Si(100)-(2×1), with one Cl on each dimer atom, recoil ejection of SiCl from the surface, kick 25° from the outward normal at a random open azimuth to the group SiCl as a whole, which has 3 Si-Si bonds to the surface and whose Si lies 1.94 Å below the highest atom, 1.18 nm² cell at 0 K, one trajectory after a recoil of 9.442 eV by r2SCAN molecular dynamics → z(11.48 fs) − z(0) for SiCl 0.54 angstrom, z(24.11 fs) − z(0) for SiCl 1.06 angstrom, z(39.02 fs) − z(0) for SiCl 1.54 angstrom, z(58.67 fs) − z(0) for SiCl 2.03 angstrom, z(83.4 fs) − z(0) for SiCl 2.54 angstrom, z(111.89 fs) − z(0) for SiCl 3.03 angstrom